DFT results

Sc-doped m-Hf$_{0.5}$Zr$_{0.5}$O$_2$ (P21/c), 6.25 cat% Sc, with 1.56% compensating O vacancies, clamped to the polar phase's (111) plane at 0% biaxial strain, in its own lowest orientation, one quasi-random Hf15Zr15Sc2O63 cell; DFT (r2SCAN) (remark: not checked against measurements; the monoclinic phase is strongly distorted); shortest edge of the pseudocubic cell: 5.081 Å; middle edge of the pseudocubic cell: 5.190 Å; longest edge of the pseudocubic cell: 5.402 Å
Ge-doped t-ZrO$_2$ (P42/nmc, 6.25% Ge on cation sites), clamped to the polar phase's (001) plane at 0% biaxial strain, in its own lowest orientation, one quasi-random Zr30Ge2O64 cell; r2SCAN+rVV10 (remark: not checked against measurements); shortest edge of the pseudocubic cell: 5.042 Å; middle edge of the pseudocubic cell: 5.068 Å; longest edge of the pseudocubic cell: 5.296 Å
t-phase (P42/nmc) ZrO$_2$ with Si dopants on 6.25% of cation sites filling adjacent cation planes in turn, planes normal to b in the polar phase, stress-free, Zr30Si2O64 cell; hybrid DFT (HSE06) (remark: not checked against measurements); shortest edge of the pseudocubic cell: 5.060 Å; middle edge of the pseudocubic cell: 5.062 Å; longest edge of the pseudocubic cell: 5.157 Å
antipolar orthorhombic (Pbca) Hf0.5Zr0.5O2 with Al on 6.25% of the cation sites and compensating vacancies on 1.56% of the O sites, clamped to the polar phase's (001) plane at -1% biaxial strain, in its own lowest orientation, one quasi-random Hf15Zr15Al2O63 cell; DFT-PBEsol (remark: not checked against measurements); shortest edge of the pseudocubic cell: 4.964 Å; middle edge of the pseudocubic cell: 5.072 Å; longest edge of the pseudocubic cell: 5.178 Å